First-principles data

Q: What does r2SCAN give for an isolated 1.24 nm thick (111) slab of cubic Cu (space group Fm-3m, #225) (6 atomic layers)?
A: The relaxed interlayer spacing (layers 1 and 2 from the top) is 2.052 Å, the relaxed interlayer spacing (layers 2 and 3 from the top) is 2.062 Å and the relaxed interlayer spacing (layers 3 and 4 from the top) is 2.066 Å.

Q: What does r2SCAN give for an isolated 1.7 nm thick (001) slab of orthorhombic titanium silicide TiSi2 (space group Fddd, #70) (with a the shortest axis and c the longest, 8 atomic layers, with 5.1 O atoms/nm² adsorbed in an ordered layer on the top face)?
A: The relaxed interlayer spacing (layers 1 and 2 from the top) is 2.125 Å, the relaxed interlayer spacing (layers 2 and 3 from the top) is 2.143 Å and the relaxed interlayer spacing (layers 3 and 4 from the top) is 2.126 Å.

Task: estimate the r2SCAN result for an isolated 0.84 nm thick (100) slab of orthorhombic platinum silicide PtSi (space group Pnma, #62) (12 atomic layers, both faces Si-terminated and cut 0.96 Å above the next Pt layer).
Answer: relaxed interlayer spacing (layers 1 and 2 from the top) 0.816 Å, relaxed interlayer spacing (layers 2 and 3 from the top) 0.113 Å and relaxed interlayer spacing (layers 3 and 4 from the top) 0.854 Å

Task: estimate the r2SCAN result for an isolated 1.11 nm thick (111) slab of cubic Ir (space group Fm-3m, #225) (5 atomic layers, with 7.8 Cl atoms/nm² adsorbed in an ordered layer on the top face).
Answer: relaxed interlayer spacing (layers 1 and 2 from the top) 2.185 Å, relaxed interlayer spacing (layers 2 and 3 from the top) 2.228 Å and relaxed interlayer spacing (layers 3 and 4 from the top) 2.216 Å

Task: estimate the r2SCAN result for an isolated 0.61 nm thick (111) slab of cubic titanium nitride TiN (space group Fm-3m, #225) (5 atomic layers, both faces Ti-terminated) (remark: magnetic here, unlike the bulk, perhaps spuriously).
Answer: relaxed interlayer spacing (layers 1 and 2 from the top) 1.139 Å, relaxed interlayer spacing (layers 2 and 3 from the top) 1.248 Å and relaxed interlayer spacing (layers 3 and 4 from the top) 1.248 Å

Task: estimate the r2SCAN result for a free-standing 0.67 nm thick (100) film of Mo3Si (space group Pm-3n) (5 atomic layers, both faces Mo/Si-terminated).
Answer: relaxed interlayer spacing (layers 1 and 2 from the top) 0.989 Å, relaxed interlayer spacing (layers 2 and 3 from the top) 1.314 Å and relaxed interlayer spacing (layers 3 and 4 from the top) 1.314 Å

Task: estimate the r2SCAN result for an isolated 1.06 nm thick (110) slab of cubic intermetallic IrAl (space group Pm-3m, #221) (5 atomic layers, with 7.9 N atoms/nm² adsorbed in an ordered layer on the top face) (remark: the adsorbed layer is unstable against desorbing as molecules).
Answer: relaxed interlayer spacing (layers 1 and 2 from the top) 2.266 Å, relaxed interlayer spacing (layers 2 and 3 from the top) 2.089 Å and relaxed interlayer spacing (layers 3 and 4 from the top) 2.117 Å

Q: What does r2SCAN give for an isolated 0.56 nm thick (111) slab of cubic intermetallic PtAl (space group P213, #198) (8 atomic layers, unlike faces with the top one Pt-terminated and cut 0.87 Å above the next Al layer)?
A: The relaxed interlayer spacing (layers 1 and 2 from the top) is 0.586 Å, the relaxed interlayer spacing (layers 2 and 3 from the top) is 0.834 Å and the relaxed interlayer spacing (layers 3 and 4 from the top) is 0.958 Å.

Q: What does PBEsol give for a free-standing 1.27 nm thick (100) film of CoAl (space group Pm-3m) (9 atomic layers, both faces Al-terminated)?
A: The relaxed interlayer spacing (layers 1 and 2 from the top) is 1.310 Å, the relaxed interlayer spacing (layers 2 and 3 from the top) is 1.482 Å and the relaxed interlayer spacing (layers 3 and 4 from the top) is 1.422 Å.

Q: What does r2SCAN give for an isolated 1.18 nm thick (111) slab of cubic intermetallic Al3Sc (space group Pm-3m, #221) (5 atomic layers, with 3.5 H atoms/nm² adsorbed in an ordered layer on the top face)?
A: The relaxed interlayer spacing (layers 1 and 2 from the top) is 2.404 Å, the relaxed interlayer spacing (layers 2 and 3 from the top) is 2.386 Å and the relaxed interlayer spacing (layers 3 and 4 from the top) is 2.380 Å.

Q: What does r2SCAN give for an isolated 0.31 nm thick (010) slab of orthorhombic rhodium silicide RhSi (space group Pnma, #62) (2 atomic layers)?
A: The relaxed interlayer spacing (layers 1 and 2 from the top) is 1.157 Å.

Task: estimate the r2SCAN result for an isolated 1.71 nm thick (110) slab of cubic nickel silicide NiSi2 (space group Fm-3m, #225) (9 atomic layers).
Answer: relaxed interlayer spacing (layers 1 and 2 from the top) 1.896 Å, relaxed interlayer spacing (layers 2 and 3 from the top) 1.911 Å and relaxed interlayer spacing (layers 3 and 4 from the top) 1.896 Å

Q: What does r2SCAN give for a free-standing 0.93 nm thick (100) film of Mo3Al (space group Pm-3n) (7 atomic layers, both faces Al/Mo-terminated)?
A: The relaxed interlayer spacing (layers 1 and 2 from the top) is 1.011 Å, the relaxed interlayer spacing (layers 2 and 3 from the top) is 1.380 Å and the relaxed interlayer spacing (layers 3 and 4 from the top) is 1.219 Å.

Task: estimate the r2SCAN result for an isolated 0.76 nm thick (111) slab of cubic ruthenium silicide RuSi (space group Pm-3m, #221) (9 atomic layers, both faces Si-terminated).
Answer: relaxed interlayer spacing (layers 1 and 2 from the top) 0.829 Å, relaxed interlayer spacing (layers 2 and 3 from the top) 0.593 Å and relaxed interlayer spacing (layers 3 and 4 from the top) 1.031 Å

Task: estimate the r2SCAN result for an isolated 1.17 nm thick (001) slab of tetragonal tungsten silicide WSi2 (space group I4/mmm, #139) (9 atomic layers, both faces Si-terminated and cut 1.29 Å above the next W layer).
Answer: relaxed interlayer spacing (layers 1 and 2 from the top) 1.241 Å, relaxed interlayer spacing (layers 2 and 3 from the top) 1.271 Å and relaxed interlayer spacing (layers 3 and 4 from the top) 1.298 Å

Q: What does r2SCAN give for an isolated 1.21 nm thick (110) slab of cubic intermetallic NiAl (space group Pm-3m, #221) (6 atomic layers, with 8.6 H atoms/nm² adsorbed in an ordered layer on the top face)?
A: The relaxed interlayer spacing (layers 1 and 2 from the top) is 2.012 Å, the relaxed interlayer spacing (layers 2 and 3 from the top) is 2.045 Å and the relaxed interlayer spacing (layers 3 and 4 from the top) is 2.027 Å.

Task: estimate the r2SCAN result for a free-standing 0.46 nm thick (111) film of TiAl (space group P4/mmm) (indices of the four-atom cell, 2 atomic layers) (remark: magnetic here, unlike the bulk, perhaps spuriously).
Answer: relaxed interlayer spacing (layers 1 and 2 from the top) 2.280 Å

Q: What does r2SCAN give for an isolated 1.48 nm thick (110) slab of cubic intermetallic RuAl (space group Pm-3m, #221) (7 atomic layers) (remark: magnetic here, unlike the bulk, perhaps spuriously)?
A: The relaxed interlayer spacing (layers 1 and 2 from the top) is 2.092 Å, the relaxed interlayer spacing (layers 2 and 3 from the top) is 2.101 Å and the relaxed interlayer spacing (layers 3 and 4 from the top) is 2.112 Å.

Q: What does r2SCAN give for a free-standing 0.78 nm thick (001) film of MoSi2 (space group I4/mmm) (6 atomic layers, both faces Si-terminated and cut 1.29 Å above the next Mo layer, with 9.7 F atoms/nm² adsorbed in an ordered layer on the top face)?
A: The relaxed interlayer spacing (layers 1 and 2 from the top) is 1.288 Å, the relaxed interlayer spacing (layers 2 and 3 from the top) is 1.285 Å and the relaxed interlayer spacing (layers 3 and 4 from the top) is 1.276 Å.

Q: What does r2SCAN give for an isolated 3.11 nm thick (110) slab of tetragonal intermetallic CuAl2 (space group I4/mcm, #140) (29 atomic layers, both faces Al-terminated and cut 1.35 Å above the next Al layer)?
A: The relaxed interlayer spacing (layers 1 and 2 from the top) is 1.244 Å, the relaxed interlayer spacing (layers 2 and 3 from the top) is 0.898 Å and the relaxed interlayer spacing (layers 3 and 4 from the top) is 0.704 Å.

Q: What does r2SCAN give for an isolated 0.75 nm thick (110) slab of cubic cobalt silicide CoSi2 (space group Fm-3m, #225) (4 atomic layers, with 5 H atoms/nm² adsorbed in an ordered layer on the top face)?
A: The relaxed interlayer spacing (layers 1 and 2 from the top) is 1.872 Å, the relaxed interlayer spacing (layers 2 and 3 from the top) is 1.908 Å and the relaxed interlayer spacing (layers 3 and 4 from the top) is 1.843 Å.

Q: What does r2SCAN give for a free-standing 3.05 nm thick (110) film of Nb (space group Im-3m) (13 atomic layers)?
A: The relaxed interlayer spacing (layers 1 and 2 from the top) is 2.242 Å, the relaxed interlayer spacing (layers 2 and 3 from the top) is 2.351 Å and the relaxed interlayer spacing (layers 3 and 4 from the top) is 2.335 Å.

Task: estimate the r2SCAN result for an isolated 0.66 nm thick (100) slab of cubic cobalt silicide CoSi (space group P213, #198) (12 atomic layers, both faces Co/Si-terminated and cut 0.87 Å above the next Co/Si layer) (remark: magnetic here, unlike the bulk, perhaps spuriously).
Answer: relaxed interlayer spacing (layers 1 and 2 from the top, negative as they have swapped) -0.025 Å, relaxed interlayer spacing (layers 2 and 3 from the top) 0.610 Å and relaxed interlayer spacing (layers 3 and 4 from the top) 0.255 Å

Task: estimate the r2SCAN result for an isolated 3.05 nm thick (110) slab of cubic Ag (space group Fm-3m, #225) (21 atomic layers).
Answer: relaxed interlayer spacing (layers 1 and 2 from the top) 1.325 Å, relaxed interlayer spacing (layers 2 and 3 from the top) 1.512 Å and relaxed interlayer spacing (layers 3 and 4 from the top) 1.435 Å